Calculated properties

monoclinic AlGa₆N₇ in Cm; DFT (r2SCAN); a-axis lattice constant 13.80 Å; unit cell dimension b 3.167 Å; unit cell dimension c 7.760 Å
HgCrF6 in R-3, Cd substituting for Hg, 1 in 4; DFT (r2SCAN); a-axis lattice constant 5.111 Å; unit cell dimension c 14.25 Å; average nearest-neighbor distance at the 6-coordinate dopant site 2.237 Å; atomic volume change ΔΩ/Ω0 -0.636 %
SrY2O4 in Cmcm, Ca substituting for Sr, 1 in 4; DFT (r2SCAN); a-axis lattice constant 3.350 Å; unit cell dimension b 11.11 Å; unit cell dimension c 11.04 Å; average nearest-neighbor distance at the 6-coordinate dopant site 2.529 Å; atomic volume change ΔΩ/Ω0 -1.230 %
orthorhombic Rb₄Au₂SbBi in Amm2; DFT (r2SCAN); a-axis lattice constant 7.026 Å; unit cell dimension b 11.10 Å; unit cell dimension c 7.982 Å
trigonal Zn₂HgMg₃Te₆ in P3m1; DFT (r2SCAN); a-axis lattice constant 4.488 Å; unit cell dimension c 22.23 Å
monoclinic ZnBa₂O₃ in C2/c, antimony at the zinc position, 1 out of 4; DFT (r2SCAN); a-axis lattice constant 5.891 Å; unit cell dimension b 11.58 Å; unit cell dimension c 12.71 Å
1T-PtS₂, iron at the platinum position, 11.1% Fe-doped; r2SCAN+rVV10; a-axis lattice constant 3.541 Å; unit cell dimension c 5.016 Å; average nearest-neighbor distance at the 6-coordinate dopant site 2.305 Å; atomic volume change ΔΩ/Ω0 -2.795 %
L12 TiPt3 in Pm-3m, Sn substituting for Pt, 1 in 24; DFT (r2SCAN); a-axis lattice constant 3.937 Å; average nearest-neighbor distance at the 12-coordinate dopant site 2.832 Å; atomic volume change ΔΩ/Ω0 1.222 %
monoclinic ordered Ga₀.₅Al₀.₅P in C2, lead at the gallium position (site 3 of 3), 1 out of 9; DFT (r2SCAN); a-axis lattice constant 5.507 Å; unit cell dimension b 16.51 Å; unit cell dimension c 5.517 Å; average nearest-neighbor distance at the 4-coordinate dopant site 2.652 Å; atomic volume change ΔΩ/Ω0 2.373 %
tetragonal CaCs₂Cl₂I₂ in I4/mmm, bromine at the iodine position, 1 out of 10; DFT (r2SCAN); a-axis lattice constant 5.476 Å; unit cell dimension c 19.08 Å; mean separation between the doped site and its nearest neighbour (NN) 2.875 Å; atomic volume change ΔΩ/Ω0 -0.685 %
orthorhombic ordered LaPt₂Sn₀.₅Si₁.₅ in C222, gallium at the silicon position (5-fold site), 1 out of 9; DFT (r2SCAN); a-axis lattice constant 6.280 Å; unit cell dimension b 6.186 Å; unit cell dimension c 10.05 Å; average nearest-neighbor distance at the 5-coordinate dopant site 2.637 Å; atomic volume change ΔΩ/Ω0 0.872 %
monoclinic BiCoS₂ in C2/m; DFT-PBEsol; a-axis lattice constant 5.838 Å; unit cell dimension b 3.371 Å; unit cell dimension c 8.058 Å; crystallographic density Dx 7.166 g/cc; average nearest-neighbor distance ⟨dNN⟩ 2.378 Å; mean separation ⟨d⟩ between cobalt and its 6 closest neighbors 2.232 Å
GaAl4PAs4 in P1, Si substituting for As (site 4 of 4), 1 in 12; DFT (r2SCAN); a-axis lattice constant 3.981 Å; unit cell dimension b 5.641 Å; unit cell dimension c 10.54 Å; average nearest-neighbor distance at the 4-coordinate dopant site 2.426 Å; atomic volume change ΔΩ/Ω0 0.206 %
monoclinic ordered In₀.₂Ga₀.₆Al₀.₂P in Cm; hybrid DFT (HSE06); a-axis lattice constant 20.40 Å; unit cell dimension b 3.923 Å; unit cell dimension c 5.557 Å; crystallographic density Dx 3.925 g/cc; average nearest-neighbor distance ⟨dNN⟩ 2.381 Å; β angle of the conventional unit cell 105.8 degrees
monoclinic ordered AlAs₀.₄Sb₀.₆ in Cm, phosphorus at the arsenic position (site 1 of 2), 1 out of 6; DFT (r2SCAN); a-axis lattice constant 13.96 Å; unit cell dimension b 4.217 Å; unit cell dimension c 10.34 Å; average nearest-neighbor distance at the 4-coordinate dopant site 2.429 Å; atomic volume change ΔΩ/Ω0 -0.737 %
monoclinic ReW₂S₆ in Cm; r2SCAN+D3(BJ); a-axis lattice constant 16.41 Å; unit cell dimension b 3.200 Å; unit cell dimension c 6.394 Å; crystallographic density Dx 7.697 g/cc; average nearest-neighbor distance ⟨dNN⟩ 2.393 Å; β angle of the conventional unit cell 106.5 degrees